Fe₆GeGa (space group P-6m2, hexagonal) by SevenNet-0 (machine-learned potential) => average volume per atom 12.0 Å³/atom
Na2CdBr2Cl2 (space group Cmmm) by vdW-DF-C09 => Hill shear modulus 11.64 GPa, E_VRH 29.27 GPa, highest phonon frequency at q = 0 for the cell used in the calculation 230.4 cm-1, enthalpy of mixing ΔH_mix from the Cmmm end members Na₂CdBr₄ and Na₂CdCl₄ -12.41 meV/atom, Poisson's ratio (Voigt–Reuss–Hill average) 0.257, longitudinal sound speed in the polycrystalline material 3.166 km s⁻¹
ZrSe₃ (space group P2₁/m, monoclinic), Cr_Se defect (site 1 of 3), 1 out of 24 by rVV10 (remark: doubtful: the moment doesn't fit the electron count, so bands are partly filled on this k-mesh) => N(E) within ~0.4 eV of EF 0.208 states/eV per atom, spin polarization near EF 24.91 %, net spin magnetization integrated over the cell 4.126 μ_B, largest atomic spin magnetic moment 3.255 μ_B
ordered InSe₀.₇₅S₀.₂₅ (space group Pm, monoclinic) by PET-MAD-S 1.6+D3(BJ) (machine-learned potential) (remark: without LO-TO splitting) => top zone-centre optical mode 303 cm-1
Fe7Ni2, (0001) film, about 7 Å thick ({111} on the underlying cubic axes), with Co for the outermost Fe by optPBE-vdW => net magnetization 2.04 Bohr magnetons per atom
TiAu₃Zn₃ (0001) (space group R-3, rhombohedral), thickness t = 12.0 Å by PBEsol => surface energy 1.43 J/m^2
RhPt₄ (110) (space group I4/m, tetragonal), thickness t = 4.4 Å by SOGGA => N(E) within ~0.2 eV of EF 2.226 states/eV per atom
NaRhS₂ (space group P-3m1, trigonal) by PBEsol (remark: without LO-TO splitting) => top zone-centre optical mode 327 cm-1
TaPt₆Al (space group P4/mmm, tetragonal) by MS-PBEl => N(E) within ~0.4 eV of EF 0.306 states/eV per atom
NbW (space group Amm2, orthorhombic) by PBEsol => average volume per atom 16.5 Å³/atom
Sc₂Al (space group P6₃/mmc, hexagonal) by PBEsol => N(E) within ~0.4 eV of EF 1.119 states/eV per atom
Li₂MoOF₅ (space group Cm, monoclinic), neutral Vac_F defect (site 2 of 3), 27-atom simulation cell, with respect to the elemental phases by PBEsol => defect formation energy 4.98 eV